Simulation summary

Q: What does optB88-vdW//rev-vdW-DF2 give for the reaction Mo(OH)F4* + H* → MoF4* + H2O* on Mo(110) (remark: this method puts whole depositions too far uphill)?
A: The reaction energy relative to isolated adsorbed species, without coadsorbate interactions is 0.93 eV.